Calculated properties

La2Pt6Sn (No. 12) was studied in r2SCAN, where its reflectance (450 nm) equals 48 %, its reflectance (550 nm) equals 52 %, its reflectance (633 nm) equals 57 % and its reflectance (650 nm) equals 58 %.
Within r2SCAN, CaZn4Ge2 (P2/m) is found to have an elastic constant (C46) of -0.6 GPa.
Within r2SCAN+rVV10 shifted to the HSE06 gap, CsBeScSe3 (No. 63) is found to have a refractive index at 589 nm (along a) of 2.63, a refractive index at 589 nm (along b) of 2.36 and a refractive index at 589 nm (along c) of 2.55.
Within r2SCAN, Mg3Ni2Si4 (No. 12) is found to have an interband ε2 (0.5 eV) of 69, an interband ε2 (0.75 eV) of 42, an interband ε2 (1 eV) of 27, an interband ε2 (1.25 eV) of 17, an interband ε2 (1.5 eV) of 14 and an interband ε2 (2 eV) of 16.
Within r2SCAN+rVV10, Bi3B5O12 (No. 62) is found to have an electrons per atom (filled shells, O 2p) of 4.9 and a band centre from the valence band top (filled shells, O 2p) of -3.44 eV.
Within r2SCAN, Sr2BiSnO6 (No. 14) is found to have a density of 6.88 g/cm³.
Within r2SCAN, Ti5In2Ga (I4/mmm) is found to have a largest spin moment within a sphere of 0.58 μB and a best other order less best altermagnet of -14 meV per magnetic atom.
Within r2SCAN, Tm2Pd2Pb (No. 127) is found to have a states at Fermi level with spin-orbit coupling of 0.52 per eV per atom.